According to r2SCAN with HSE06 band edges, Cl_{O} in strontium tungstate (SrWO4) in No. 125 (remark: further charges may be stable) has an E(1+/0) - E_VBM of 3.52 eV and an E_CBM - E(1+/0) of 1.82 eV. According to r2SCAN meta-GGA, the Va_{N}–Ga_{Al} center in w-aluminum nitride (remark: at or just beyond a band edge in HSE06) has an E(2−/3−) - E_VBM of 5.34 eV. According to HSE06 hybrid DFT, H_{i} in B2CS in No. 122 has an E(1+/1−) - E_VBM of 1.46 eV and an E_CBM - E(1+/1−) of 0.76 eV. At the r2SCAN with HSE06 band edges level, P_{Si} in Cu2MgSiTeSe3 in No. 8 shows an E(1+/0) - E_VBM of 0.92 eV, an E_CBM - E(1+/0) of 0.86 eV, an E(0/1−) - E_VBM of 1.27 eV and an E_CBM - E(0/1−) of 0.51 eV. According to r2SCAN+rVV10 with HSE06 band edges, interstitial S in Ta2PdS6 in C2/m (remark: further charges may be stable) has an E(2+/0) - E_VBM of 0.16 eV and an E_CBM - E(2+/0) of 0.15 eV. According to HSE06 hybrid DFT, Cl_{S} in sulvanite Cu3VS4 in No. 215 has an E(1+/0) - E_VBM of 0.36 eV, an E_CBM - E(1+/0) of 1.67 eV, an E(0/1−) - E_VBM of 1.50 eV and an E_CBM - E(0/1−) of 0.54 eV. According to r2SCAN meta-GGA, the Ca_{Ga}–Ca_{Ga} center in wurtzite gallium nitride in No. 186 (remark: the host may rearrange around Ca_Ga–Ca_Ga(+1)) has an E(1+/1−) - E_VBM of 0.00 eV. At the HSE06 hybrid DFT level, Pb_{Tl} in Tl3BSe3 in No. 11 (crystallographic site 4f, (x, y, z) = (0.27, 0.56, 0.67)) shows an E(1+/0) - E_VBM of 1.23 eV and an E_CBM - E(1+/0) of 0.00 eV. At the DD-RSH-CAM level, N_{Se} in BaAg2GeSe4 in No. 23 shows an E(0/1−) - E_VBM of 0.04 eV and an E_CBM - E(0/1−) of 1.29 eV. At the HSE06 hybrid DFT level, Si on V's site in Ba2VN3 in Cmce shows an E(1+/0) - E_VBM of 0.15 eV, an E_CBM - E(1+/0) of 2.25 eV, an E(0/1−) - E_VBM of 0.57 eV and an E_CBM - E(0/1−) of 1.83 eV. At the PBE0 level, the Sn_{Ga}–Mg_{Ga} center in monoclinic gallium oxide shows an E(1+/0) - E_VBM of 0.88 eV. At the r2SCAN+rVV10 with HSE06 band edges level, Va_{V} in Cu6NbVTe8 in No. 111 (remark: further charges may be stable) shows an E(0/1−) - E_VBM of 0.67 eV, an E_CBM - E(0/1−) of 0.68 eV, an E(1−/2−) - E_VBM of 1.00 eV and an E_CBM - E(1−/2−) of 0.35 eV. At the HSE06 hybrid DFT level, F_{Se} in trigonal selenium shows an E(1+/0) - E_VBM of 0.37 eV, an E_CBM - E(1+/0) of 1.20 eV, an E(0/1−) - E_VBM of 0.96 eV and an E_CBM - E(0/1−) of 0.61 eV. At the DD-RSH-CAM level, Va_{O} in ZnPt3O6 in No. 65 (Wyckoff position 8p at (0.21, 0.37, 0)) (remark: further charges may be stable) shows an E(0/1−) - E_VBM of 0.30 eV, an E_CBM - E(0/1−) of 1.06 eV, an E(1−/2−) - E_VBM of 1.25 eV and an E_CBM - E(1−/2−) of 0.11 eV. At the HSE06 hybrid DFT level, P on N's site in Zr3N4 in Pnma (site 4c at 0.36 0.25 0.48) shows an E(2+/0) - E_VBM of 0.44 eV and an E_CBM - E(2+/0) of 1.54 eV. At the HSE06 hybrid DFT level, Sn_{Ca} in calcium orthostannate (Ca2SnO4) in No. 55 (remark: further charges may be stable) shows an E(2+/0) - E_VBM of 3.27 eV and an E_CBM - E(2+/0) of 1.27 eV. At the r2SCAN with HSE06 band edges level, N_{Se} in CuBeGaSe3 in No. 8 (Wyckoff site 2a, x = 0.18, y = 0, z = 0.41) shows an E(0/1−) - E_VBM of 0.12 eV and an E_CBM - E(0/1−) of 1.67 eV. At the r2SCAN+rVV10 with HSE06 band edges level, Te_{Sb} in Ca2AuSb in No. 225 shows an E(1+/0) - E_VBM of 0.36 eV and an E_CBM - E(1+/0) of 0.00 eV. According to HSE06 hybrid DFT, Li_{Ge} in Li2SrGeS4 in No. 121 (remark: further charges may be stable) has an E(3+/1+) - E_VBM of 0.55 eV, an E_CBM - E(3+/1+) of 2.69 eV, an E(1+/1−) - E_VBM of 1.22 eV, an E_CBM - E(1+/1−) of 2.02 eV, an E(1−/3−) - E_VBM of 2.34 eV and an E_CBM - E(1−/3−) of 0.91 eV. At the r2SCAN with HSE06 band edges level, Cl_{S} in AcSF in No. 129 (remark: Its formation energy is below zero at every Fermi level, so either the crystal takes up this defect in bulk, or a competing phase that would limit it isn't listed) shows an E(1+/0) - E_VBM of 2.89 eV and an E_CBM - E(1+/0) of 0.02 eV. At the DD-RSH-CAM level, P vacancy in BeSnP2 in I-42d shows an E(1+/0) - E_VBM of 0.76 eV, an E_CBM - E(1+/0) of 0.94 eV, an E(0/1−) - E_VBM of 1.20 eV and an E_CBM - E(0/1−) of 0.49 eV. At the HSE06 hybrid DFT level, H_{i} in Zr3TiO8 in No. 121 shows an E(1+/0) - E_VBM of 4.11 eV, an E_CBM - E(1+/0) of 1.02 eV, an E(0/1−) - E_VBM of 4.17 eV and an E_CBM - E(0/1−) of 0.96 eV. According to r2SCAN+rVV10 with HSE06 band edges, Sb_{Ge} in chalcopyrite cadmium germanium arsenide in No. 122 has an E(1+/0) - E_VBM of 0.52 eV and an E_CBM - E(1+/0) of 0.00 eV. According to HSE06 hybrid DFT, Mn_{Ge} in chalcopyrite cadmium germanium phosphide in No. 122 has an E(0/1−) - E_VBM of 0.39 eV, an E_CBM - E(0/1−) of 1.28 eV, an E(1−/2−) - E_VBM of 0.88 eV and an E_CBM - E(1−/2−) of 0.79 eV. According to HSE06 hybrid DFT, Sr on Ti's site in cubic SrTiO3 in Pm-3m (remark: further charges may be stable; By its imaginary polar vibration the perfect crystal would distort at 0 K, and these numbers are for the undistorted form) has an E(1−/2−) - E_VBM of 0.63 eV and an E_CBM - E(1−/2−) of 2.71 eV. According to r2SCAN with HSE06 band edges, Va_{Sr} in SrMg2N2 in No. 164 (remark: further charges may be stable) has an E(1−/2−) - E_VBM of 0.60 eV and an E_CBM - E(1−/2−) of 2.31 eV. According to HSE06 hybrid DFT, Sb_{i} in Sb2Te2S in No. 166 (remark: further charges may be stable) has an E(3+/2+) - E_VBM of 0.46 eV, an E_CBM - E(3+/2+) of 0.00 eV, an E(2+/1+) - E_VBM of 0.46 eV, an E_CBM - E(2+/1+) of 0.00 eV, an E(1+/0) - E_VBM of 0.46 eV and an E_CBM - E(1+/0) of 0.00 eV. At the PBE0 level, the Al_{Zr}–Al_{Hf} center in HZO (HfZrO4) in No. 7 (long-range-ordered alloy) (remark: the host may rearrange around Al_Hf–Al_Zr(0)) shows an E(0/2−) - E_VBM of 1.88 eV. According to HSE06 hybrid DFT, Ge_{i} in lithium orthogermanate (Li4GeO4) in No. 63 has an E(0/1−) - E_VBM of 4.88 eV, an E_CBM - E(0/1−) of 1.31 eV, an E(1−/2−) - E_VBM of 5.17 eV and an E_CBM - E(1−/2−) of 1.02 eV. At the PBE0 level, the Si_{Zr}–N_{O} center in monoclinic zirconia in No. 14 (remark: the host may rearrange around N_O–Si_Zr(+7); N_O–Si_Zr(+7) may not be converged; N_O–Si_Zr(+5) can rearrange into a lower defect; N_O–Si_Zr(+5) may not be converged) shows an E(7+/5+) - E_VBM of 0.86 eV. According to DD-RSH-CAM, Mg_{Cu} in lisiguangite (BiCuPtS3) (remark: further charges may be stable) has an E(1+/0) - E_VBM of 1.34 eV and an E_CBM - E(1+/0) of 0.00 eV. At the DD-RSH-CAM level, interstitial P in KZn4P3 in R-3m (remark: further charges may be stable) shows an E(0/1−) - E_VBM of 0.01 eV and an E_CBM - E(0/1−) of 1.40 eV.